DFT results

Crystal & Symmetry & Case & Theory & Remark & Result \\
\hline
TiCu$_2$ intermetallic & - & (001) film, about 9 Å thick (on the ordered crystal's own axes), with Si for the outermost Cu & PBEsol & - & DOS near E$_F$ (about ±0.2 eV) 0.717 states/eV per atom \\
TaNb$_3$ intermetallic & Fm-3m & - & r2SCAN & - & DOS near E$_F$ (about ±0.2 eV) 1.417 states/eV per atom; average v$_F$ 5.494 10⁵ m/s \\
hafnium tungsten oxide (HfWO$_4$) & Cmmm & - & PBE & - & DOS near E$_F$ (about ±0.2 eV) 0.747 states/eV per atom \\
Nb & Im-3m & (111) surface, 6.7 Å film & PBE & - & DOS near E$_F$ (about ±0.2 eV) 1.027 states/eV per atom \\
rock-salt ScS & Fm-3m & (001) surface, 12.9 Å film & PBE & - & DOS near E$_F$ (about ±0.2 eV) 0.516 states/eV per atom \\
C1 Hf4 N1 & Cmmm & - & PBEsol & - & DOS near E$_F$ (about ±0.2 eV) 0.484 states/eV per atom; Voigt–Reuss–Hill shear modulus 106.9 GPa; E$_{VRH}$ 272.3 GPa; Poisson's ratio ν$_H$ in the Hill approximation 0.274; v$_L$ (polycrystal) 5.090 km s⁻¹; v$_t$ (polycrystal) 2.841 km s⁻¹ \\
HfNiGeSi & Pmn21 & (100) surface, 3.9 Å film & PBEsol & doubtful & DOS near E$_F$ (about ±0.2 eV) 0.386 states/eV per atom \\
NiAs-type CrTe(10-10) & P6$_3$/mmc & 14.0 Å film & revPBE & - & DOS near E$_F$ (about ±0.2 eV) 0.541 states/eV per atom; spin polarization near E$_F$ 47.11 %; maximum local spin moment 4.038 Bohr magnetons \\
1T-CrTe$_2$ & P-3m1 & sheet, 2 layers & RPBE & - & DOS near E$_F$ (about ±0.2 eV) 0.574 states/eV per atom; spin polarization near E$_F$ 47.58 %; maximum local spin moment 2.594 Bohr magnetons \\
Ge2 Si2 Ti1 W1 & F222 & - & LDA & - & DOS near E$_F$ (about ±0.2 eV) 0.400 states/eV per atom \\
palladium tantalum niobium sulfide (PdTaNbS$_6$) & Cm & sheet, 1 layer & PBE & - & DOS near E$_F$ (about ±0.2 eV) 0.161 states/eV per atom \\
NbW3 & Cmmm & (010) surface, 4.5 Å film & PBE & doubtful & DOS near E$_F$ (about ±0.2 eV) 1.070 states/eV per atom \\
Ge1 Si1 W1(100) & I4mm & 4.9 Å film & PBE & - & DOS near E$_F$ (about ±0.2 eV) 0.506 states/eV per atom \\
MgPb intermetallic & Pmma & - & PBE & doubtful: the k-mesh, or the interpolation on it, may be too coarse & DOS near E$_F$ (about ±0.2 eV) 0.412 states/eV per atom \\
C6 Mo1 Si2 Ti3(100) & C2 & 14.5 Å film & r2SCAN & - & DOS near E$_F$ (about ±0.2 eV) 0.294 states/eV per atom \\
CoGa$_3$ intermetallic & P4$_2$/mnm & (100) facet, 6.3 Å film & LDA & - & DOS near E$_F$ (about ±0.2 eV) 0.806 states/eV per atom \\
AuCu4Al5 & Cm & (010) surface, 6.2 Å film & r2SCAN & doubtful & DOS near E$_F$ (about ±0.2 eV) 0.379 states/eV per atom \\
tungsten molybdenum silicide (WMoSi$_4$) & Cmmm & (100) facet, 9.0 Å film & LDA & - & DOS near E$_F$ (about ±0.2 eV) 0.468 states/eV per atom \\
IrPt & R-3m & - & LDA & - & DOS near E$_F$ (about ±0.2 eV) 1.304 states/eV per atom; average v$_F$ 5.008 10⁵ m/s \\
TiRu$_2$Cu intermetallic & P4/mmm & (110) facet, 6.5 Å film & LDA & - & DOS near E$_F$ (about ±0.2 eV) 1.153 states/eV per atom \\
PtAu & R-3m & (10-10) surface, 4.1 Å film & PBE & - & DOS near E$_F$ (about ±0.2 eV) 0.987 states/eV per atom \\
lanthanum iron silicide (LaFe$_2$Si$_2$) & I4/mmm & - & LDA & - & DOS near E$_F$ (about ±0.2 eV) 0.689 states/eV per atom \\
PbBi intermetallic & Fm-3m & (001) facet, 12.8 Å film & LDA & doubtful & DOS near E$_F$ (about ±0.2 eV) 0.598 states/eV per atom \\
titanium nitride (TiN) & - & - & PBE & - & DOS near E$_F$ (about ±0.2 eV) 0.408 states/eV per atom; average v$_F$ 7.228 10⁵ m/s \\
Nb1 S1 Se1 & R3m & - & optB88-vdW & - & DOS near E$_F$ (about ±0.2 eV) 0.900 states/eV per atom; average v$_F$ 2.284 10⁵ m/s \\
hafnium titanium boride (HfTiB$_2$) & Pmn2$_1$ & (100) facet, 7.8 Å film & PBEsol & - & DOS near E$_F$ (about ±0.2 eV) 0.575 states/eV per atom \\
iron molybdenum silicide (FeMoSi$_2$) & - & (001) film, about 9 Å thick (on the ordered crystal's own axes), with Ta for the outermost Mo & PBE & - & DOS near E$_F$ (about ±0.2 eV) 0.684 states/eV per atom; spin polarization near E$_F$ -23.09 %; maximum local spin moment 1.007 Bohr magnetons \\
titanium silicide (TiSi) & - & (100) film, about 11 Å thick, with Hf for the outermost Ti & PBEsol & doubtful & DOS near E$_F$ (about ±0.2 eV) 0.592 states/eV per atom \\
titanium gallium arsenide (Ti$_2$GaAs$_3$) & P-6m2 & (11-20) facet, 3.6 Å film & r2SCAN & - & DOS near E$_F$ (about ±0.2 eV) 0.962 states/eV per atom \\
As1 Cl1 Fe2 & P4mm & sheet, 4 layers & LDA & - & DOS near E$_F$ (about ±0.2 eV) 0.522 states/eV per atom; spin polarization near E$_F$ 21.58 %; maximum local spin moment 2.241 Bohr magnetons \\
Fe$_2$RhCo intermetallic & P4/mmm & - & PW91 & - & DOS near E$_F$ (about ±0.2 eV) 0.761 states/eV per atom; average v$_F$ 3.014 10⁵ m/s; spin polarization near E$_F$ -67.44 %; maximum local spin moment 2.953 Bohr magnetons \\
hafnium iridium silicide (HfIrSi$_2$) & Pmn2$_1$ & (100) facet, 8.1 Å film & PBEsol & - & DOS near E$_F$ (about ±0.2 eV) 0.445 states/eV per atom \\